Simulation summary

compound  symmetry  case  method  remark  result
3C-SiC  F-43m  vacancy of C next to a vacancy of C, in its lowest form at each charge  HSE  not checked against measurements  V_rel (q = +1, EF = VBM) -3.2 Å^3; relaxation volume (charge state +1, electron reservoir at the CBM) -3.6 Å^3; (dE_f/dε_∥)_min over orientations, (001) biaxial strain, tension positive, q = +1, EF = E_VBM 34 meV/%; largest (most positive) strain derivative of the formation energy among defect orientations, (001) biaxial tension, charge state +1, Fermi level at the valence band maximum 75 meV/%; lowest slope of formation energy vs. tensile strain among defect orientations, uniaxial stress along [110], charge +1, Fermi level at the valence band maximum -94 meV/%; maximum strain derivative of the defect formation energy over orientations, uniaxial tension along [110], charge state +1, Fermi level at the VBM 173 meV/%
monoclinic HfO2  P21/c  Ti on Hf's site next to interstitial O, in its lowest form at each charge  HSE  not checked against measurements  V_rel (q = -2, EF = VBM) -4.0 Å^3; relaxation volume (charge state -2, electron reservoir at the CBM) -4.1 Å^3; dΔE_f/dε for (001) in-plane biaxial strain (positive in tension), q = -2, εF = 0 at the VBM 77 meV/%; strain derivative of the defect formation energy under uniaxial tension along [100], charge state -2, Fermi level at the VBM 37 meV/%
A-La2O3  -  O_i-O_i complex, most favourable atomic arrangement for each defect charge  DD-r²SCAN  not checked against measurements  V_rel (q = -2, EF = VBM) 22.8 Å^3; relaxation volume (charge state -2, electron reservoir at the CBM) 21.8 Å^3; dΔE_f/dε for (001) in-plane biaxial strain (positive in tension), q = -2, εF = 0 at the VBM -273 meV/%; lowest slope of formation energy vs. tensile strain among defect orientations, uniaxial stress along [100], charge -2, Fermi level at the valence band maximum -69 meV/%; maximum strain derivative of the defect formation energy over orientations, uniaxial tension along [100], charge state -2, Fermi level at the VBM -44 meV/%
wurtzite ZnO  -  N_i, most favourable atomic arrangement for each defect charge  r²SCAN  not checked against measurements  Ω_rel at q = 0 11.5 Å^3; dE_f/dε for biaxial strain in the (001) plane, tension positive, q = 0 -121 meV/%; minimum ∂E_form/∂ε over orientations, uniaxial tension along [100] with lateral relaxation, charge state 0 -43 meV/%; dE_f/dε for uniaxial stress ∥ [100] (ε > 0 in tension, q = 0, max. over orientations) -10 meV/%
C  Fd-3m  interstitial Ge, in the lowest form on its migration path  GGA-PBEsol  a rival form or path lies close; the same calculation in r2SCAN missed its lab check  V_rel (q = +2, EF = VBM) 20.8 Å^3; relaxation volume (charge state +2, electron reservoir at the CBM) 22.5 Å^3
c-Si  -  V_Si, most favourable atomic arrangement for each defect charge  HSE  the spin is unsure  Ω_rel at q = 0 -23.4 Å^3; minimum dE_f/dε over defect orientations for biaxial tensile strain in the (001) plane, charge state 0 57 meV/%; upper bound over defect orientations of the formation energy change per unit tensile biaxial strain in the (001) plane, defect charge 0 425 meV/%; minimum ∂E_form/∂ε over orientations, uniaxial tension along [110] with lateral relaxation, charge state 0 27 meV/%; dE_f/dε for uniaxial stress ∥ [110] (ε > 0 in tension, q = 0, max. over orientations) 199 meV/%
wurtzite AlN  P63mc, No. 186  Re_Al, most favourable atomic arrangement for each defect charge  HSE  not checked against measurements  V_rel (q = +2, EF = VBM) 5.0 Å^3; relaxation volume (charge state +2, electron reservoir at the CBM) 19.0 Å^3; dΔE_f/dε for (001) in-plane biaxial strain (positive in tension), q = +2, εF = 0 at the VBM 34 meV/%; strain derivative of the defect formation energy under uniaxial tension along [100], charge state +2, Fermi level at the VBM 12 meV/%
CaF2-type CoSi2  -  Si_Co  r²SCAN  not checked against measurements  defect relaxation volume 7.3 Å^3; slope of the defect formation energy versus biaxial strain in the (001) plane (tensile positive) -72 meV/%; strain derivative of the defect formation energy under uniaxial tension along [100] -22 meV/%
sapphire (Al2O3)  -  N_O-V_O complex, at the global minimum of its migration energy profile  GGA-PBEsol  a rival form or path lies close; not checked against measurements  V_rel (q = +1, EF = VBM) 4.6 Å^3; relaxation volume (charge state +1, electron reservoir at the CBM) 12.8 Å^3
ordered Hf0.5Zr0.5O2  Pc, No. 7  F_O-W_Hf complex, ordered alloy, lowest-energy configuration for each charge state  HSE  not checked against measurements  V_rel (q = +1, EF = VBM) -2.0 Å^3; relaxation volume (charge state +1, electron reservoir at the CBM) -0.2 Å^3
WSi2  I4/mmm, No. 139  Cu_Si  r²SCAN  -  ΔV_rel, 225-site supercell 0.8 Å^3; shortest defect–Si distance 2.50 angstrom; Bader charge on the Cu point-defect atom -0.17 e
beta-Si3N4  P63/m  Si on N's site next to a vacancy of N, in its lowest form at each charge  HSE  not checked against measurements  Ω_rel at q = 0 11.6 Å^3; dE_f/dε for biaxial strain in the (001) plane, tension positive, q = 0 -257 meV/%; minimum ∂E_form/∂ε over orientations, uniaxial tension along [100] with lateral relaxation, charge state 0 -352 meV/%; dE_f/dε for uniaxial stress ∥ [100] (ε > 0 in tension, q = 0, max. over orientations) 88 meV/%
quartz (SiO2)  P3221, No. 154  N_i, most favourable atomic arrangement for each defect charge  DD-r²SCAN  not checked against measurements  V_rel (q = +1, EF = VBM) 8.5 Å^3; relaxation volume (charge state +1, electron reservoir at the CBM) 29.1 Å^3; dΔE_f/dε for (001) in-plane biaxial strain (positive in tension), q = +1, εF = 0 at the VBM -30 meV/%; lowest slope of formation energy vs. tensile strain among defect orientations, uniaxial stress along [100], charge +1, Fermi level at the valence band maximum -25 meV/%; maximum strain derivative of the defect formation energy over orientations, uniaxial tension along [100], charge state +1, Fermi level at the VBM 0 meV/%
rock salt MgO  -  Na_Mg-H_i complex, most favourable atomic arrangement for each defect charge  r²SCAN  not checked against measurements  Ω_rel at q = 0 8.0 Å^3; minimum dE_f/dε over defect orientations for biaxial tensile strain in the (001) plane, charge state 0 -125 meV/%; upper bound over defect orientations of the formation energy change per unit tensile biaxial strain in the (001) plane, defect charge 0 -111 meV/%; minimum ∂E_form/∂ε over orientations, uniaxial tension along [110] with lateral relaxation, charge state 0 -73 meV/%; dE_f/dε for uniaxial stress ∥ [110] (ε > 0 in tension, q = 0, max. over orientations) -33 meV/%
α-MoSi2  -  Hf_Mo  r²SCAN  not checked against measurements  defect relaxation volume 6.8 Å^3; slope of the defect formation energy versus biaxial strain in the (001) plane (tensile positive) -90 meV/%; strain derivative of the defect formation energy under uniaxial tension along [100] -34 meV/%
beta-Ga2O3  -  C_O-Ti_Ga complex, most favourable atomic arrangement for each defect charge  DD-r²SCAN  not checked against measurements  V_rel (q = +1, EF = VBM) 6.0 Å^3; relaxation volume (charge state +1, electron reservoir at the CBM) 13.2 Å^3; dΔE_f/dε for (001) in-plane biaxial strain (positive in tension), q = +1, εF = 0 at the VBM -242 meV/%; strain derivative of the defect formation energy under uniaxial tension along [100], charge state +1, Fermi level at the VBM -113 meV/%